- a-SiO2–Sn3Ta interface: r2SCAN with HSE06 band edges (remark: a learned potential made the glass; doubtful) hole Schottky barrier 4.884 eV
- Pnma IrGe(101) on Fm-3m GeTe(111): r2SCAN+rVV10 (remark: this method failed a lab check: work of separation) ideal work of separation (W_sep) 1.72 J/m²
- VPd2 on 6H-SiC(0001): r2SCAN meta-GGA interface energy E_int 1.22 J/m²
- Pt (111) [Fm-3m] on a SnO2 (101) [P42/mnm] substrate: r2SCAN+rVV10 shortest interatomic distance across the interface 2.02 Å, interface dipole -0.58 eV
- AlAsO4 (01-12) [P3121] on a Sr4As2O (001) [I4/mmm] substrate: r2SCAN+rVV10 ideal work of separation (W_sep) 1.48 J/m², shortest interatomic distance across the interface 1.95 Å, interface dipole 2.78 eV
- Al2O3 (100) [C2/m] on a 1L WSe2 substrate: r2SCAN+rVV10 (remark: an idealized interface; this method failed its lab check) inverse interface capacitance 1/Ci (ions frozen) 8.9 m²/F, ΔEOT in the optical (ion-clamped) limit 3.1 Å
- Al (111) in contact with B-terminated aluminium diboride-structured ScB2 (11−21): r2SCAN+rVV10 separation work 2.87 J/m², effective work of adhesion min(W_sep, 2γ_metal) 2.06 J/m², equilibrium contact angle 0 deg, film–substrate separation 1.54 Å
- I41/amd Mo2N(001) on R-3 CaSnF6(11-20): r2SCAN+rVV10 with HSE06 band edges (remark: this method failed a lab check: a barrier's change between two metals on one substrate) electron Schottky barrier 1.67 eV, hole Schottky barrier 6.30 eV
- Pnma Sb2Se3(100) on F-43m ErAuSn(110): r2SCAN+rVV10 ideal work of separation (W_sep) 1.41 J/m², shortest interatomic distance across the interface 2.66 Å, interface dipole 0.48 eV
- bilayer with GeH on top of PtSTe: r2SCAN+rVV10 with HSE06 band edges conduction-band offset (GeH minus PtSTe) 0.556 eV
- InSe (0001) [P63/mmc] on a TaBO4 (110) [I41/amd] substrate: r2SCAN+rVV10 ideal work of separation (W_sep) 0.21 J/m², shortest interatomic distance across the interface 3.21 Å, interface dipole 0.12 eV
- Si2N2O (010) [Cmc21] on a Co (10-11) [P63/mmc] substrate: r2SCAN+rVV10 (remark: this method missed its lab check) out-of-plane static dielectric constant of the film 6.14